When a Gd atom occupying a Si lattice site (Gd_Si) in beta-N₄Si₃ in P6₃/m, #176 is calculated with DD-RSH-CAM (remark: this charge state isn't settled), the distance from the Gd atom to its nearest neighbour, N (charge -3) is 2.14 Å and the displacement of the Gd atom from the lattice site (charge -3) is 0.25 Å.